DFT results

HSE06-D3(BJ)//r2SCAN+rVV10 predicts that a neutral Sb atom on Si's site in clean Si(001)-2×1 terminated by a monolayer of As (2.36 nm² simulation cell) (remark: r2SCAN+rVV10 missed its lab check; includes a rearrangement of the surface; its electronic state is in doubt) has an E(layer 3, under a dimer row) − E(layer 9) of 0.24 eV.

HSE06-D3(BJ)//r2SCAN+rVV10 gives a neutral Ga atom on Si's site in clean Si(001)-2×1 terminated by a monolayer of As (2.36 nm² simulation cell) (remark: r2SCAN+rVV10 missed its lab check; includes a rearrangement of the surface; its electronic state is in doubt) an E(layer 3, under a dimer row) − E(layer 9) of 0.08 eV.